{"formula": "Cu₂HfSn", "sg": "#194", "xc": "DFT-r2SCAN", "absorption cross section per unit volume of a small sphere in water from 400 to 700 nm [μm²/μm³]": 9.6, "absorption cross section per unit volume of a small sphere in water from 700 to 1350 nm [μm²/μm³]": 3.7}
{"formula": "Ti₄Ge₂CO", "sg": "#164", "xc": "DFT-r2SCAN", "absorption cross section per unit volume of a small sphere in water from 400 to 700 nm [μm²/μm³]": 16, "absorption cross section per unit volume of a small sphere in water from 700 to 1350 nm [μm²/μm³]": 4.8}
{"formula": "Y3Al4", "sg": "Cmcm", "xc": "DFT-r2SCAN", "absorption cross section per unit volume of a small sphere in water from 400 to 700 nm [μm²/μm³]": 18, "absorption cross section per unit volume of a small sphere in water from 700 to 1350 nm [μm²/μm³]": 7.4}
{"formula": "MoCr₂B₄", "sg": "#71", "xc": "DFT-r2SCAN", "absorption cross section per unit volume of a small sphere in water from 400 to 700 nm [μm²/μm³]": 14, "absorption cross section per unit volume of a small sphere in water from 700 to 1350 nm [μm²/μm³]": 3.6}
{"formula": "BaMg3Pd2", "sg": "Cmcm", "xc": "DFT-r2SCAN", "absorption cross section per unit volume of a small sphere in water from 400 to 700 nm [μm²/μm³]": 31, "absorption cross section per unit volume of a small sphere in water from 700 to 1350 nm [μm²/μm³]": 5.0}
{"formula": "Ta₃Nb₄W₄", "sg": "#12", "xc": "DFT-r2SCAN", "absorption cross section per unit volume of a small sphere in water from 400 to 700 nm [μm²/μm³]": 13, "absorption cross section per unit volume of a small sphere in water from 700 to 1350 nm [μm²/μm³]": 4.8}
{"formula": "Ru3GaAl2", "sg": "Cmmm", "xc": "DFT-r2SCAN", "absorption cross section per unit volume of a small sphere in water from 400 to 700 nm [μm²/μm³]": 26, "absorption cross section per unit volume of a small sphere in water from 700 to 1350 nm [μm²/μm³]": 3.0}
{"formula": "MnFe₂Zn", "sg": "#123", "xc": "DFT-r2SCAN", "absorption cross section per unit volume of a small sphere in water from 400 to 700 nm [μm²/μm³]": 19, "absorption cross section per unit volume of a small sphere in water from 700 to 1350 nm [μm²/μm³]": 5.8}
{"formula": "Nb₂Mn", "sg": "#139", "xc": "DFT-r2SCAN", "absorption cross section per unit volume of a small sphere in water from 400 to 700 nm [μm²/μm³]": 8.3, "absorption cross section per unit volume of a small sphere in water from 700 to 1350 nm [μm²/μm³]": 3.4}
{"formula": "CaTa₃S₆", "sg": "#193", "xc": "DFT-r2SCAN", "absorption cross section per unit volume of a small sphere in water from 400 to 700 nm [μm²/μm³]": 5.7, "absorption cross section per unit volume of a small sphere in water from 700 to 1350 nm [μm²/μm³]": 0.52}
{"formula": "CuAu₄Ga₂", "sg": "#166", "xc": "DFT-r2SCAN", "absorption cross section per unit volume of a small sphere in water from 400 to 700 nm [μm²/μm³]": 23, "absorption cross section per unit volume of a small sphere in water from 700 to 1350 nm [μm²/μm³]": 1.3}
{"formula": "W₆B₄C", "sg": "#55", "xc": "DFT-r2SCAN", "absorption cross section per unit volume of a small sphere in water from 400 to 700 nm [μm²/μm³]": 10, "absorption cross section per unit volume of a small sphere in water from 700 to 1350 nm [μm²/μm³]": 3.0}
{"formula": "InHf₄N₃", "sg": "#194", "xc": "DFT-r2SCAN", "absorption cross section per unit volume of a small sphere in water from 400 to 700 nm [μm²/μm³]": 17, "absorption cross section per unit volume of a small sphere in water from 700 to 1350 nm [μm²/μm³]": 3.5}
{"formula": "FePd₄Cu₃", "sg": "#123", "xc": "DFT-r2SCAN", "absorption cross section per unit volume of a small sphere in water from 400 to 700 nm [μm²/μm³]": 16, "absorption cross section per unit volume of a small sphere in water from 700 to 1350 nm [μm²/μm³]": 3.1}
{"formula": "CaPdAgGe2", "sg": "I-4m2", "xc": "DFT-r2SCAN", "absorption cross section per unit volume of a small sphere in water from 400 to 700 nm [μm²/μm³]": 23, "absorption cross section per unit volume of a small sphere in water from 700 to 1350 nm [μm²/μm³]": 8.6}
{"formula": "Mo3Rh5", "sg": "Cmmm", "xc": "DFT-r2SCAN", "absorption cross section per unit volume of a small sphere in water from 400 to 700 nm [μm²/μm³]": 7.0, "absorption cross section per unit volume of a small sphere in water from 700 to 1350 nm [μm²/μm³]": 2.2}
{"formula": "TiRhPdIn", "sg": "#216", "xc": "DFT-r2SCAN", "absorption cross section per unit volume of a small sphere in water from 400 to 700 nm [μm²/μm³]": 11, "absorption cross section per unit volume of a small sphere in water from 700 to 1350 nm [μm²/μm³]": 6.6}
{"formula": "TiVWIr", "sg": "F-43m", "xc": "DFT-r2SCAN", "absorption cross section per unit volume of a small sphere in water from 400 to 700 nm [μm²/μm³]": 8.8, "absorption cross section per unit volume of a small sphere in water from 700 to 1350 nm [μm²/μm³]": 2.0}
{"formula": "Y₅ZnGa₂", "sg": "#140", "xc": "DFT-r2SCAN", "absorption cross section per unit volume of a small sphere in water from 400 to 700 nm [μm²/μm³]": 29, "absorption cross section per unit volume of a small sphere in water from 700 to 1350 nm [μm²/μm³]": 5.2}
{"formula": "Hf₄Rh₅In", "sg": "#123", "xc": "DFT-r2SCAN", "absorption cross section per unit volume of a small sphere in water from 400 to 700 nm [μm²/μm³]": 16, "absorption cross section per unit volume of a small sphere in water from 700 to 1350 nm [μm²/μm³]": 7.1}
{"formula": "Sr2Pd5Si3", "sg": "Ibam", "xc": "DFT-r2SCAN", "absorption cross section per unit volume of a small sphere in water from 400 to 700 nm [μm²/μm³]": 31, "absorption cross section per unit volume of a small sphere in water from 700 to 1350 nm [μm²/μm³]": 5.1}
{"formula": "BaPF", "sg": "Cmcm", "xc": "DFT-r2SCAN", "absorption cross section per unit volume of a small sphere in water from 400 to 700 nm [μm²/μm³]": 16, "absorption cross section per unit volume of a small sphere in water from 700 to 1350 nm [μm²/μm³]": 1.7}
{"formula": "ScIr₂Ga₃", "sg": "#63", "xc": "DFT-r2SCAN", "absorption cross section per unit volume of a small sphere in water from 400 to 700 nm [μm²/μm³]": 17, "absorption cross section per unit volume of a small sphere in water from 700 to 1350 nm [μm²/μm³]": 5.4}
{"formula": "LiLa₂Al₃", "sg": "#166", "xc": "DFT-r2SCAN", "absorption cross section per unit volume of a small sphere in water from 400 to 700 nm [μm²/μm³]": 14, "absorption cross section per unit volume of a small sphere in water from 700 to 1350 nm [μm²/μm³]": 3.9}